{"formula": "TaWN2", "sg": "P-6m2", "xc": "GGA-PBE", "volume [A^3/atom]": 10.6}